1. Sr2ScRuO6 in I4/m: DFT (r2SCAN) calculated density 5.47 g cm⁻³, cohesion energy 5.87 eV/atom
2. K2FeGeTe4 in I-42m: DFT (r2SCAN) calculated density 4.54 g cm⁻³, cohesion energy 3.01 eV/atom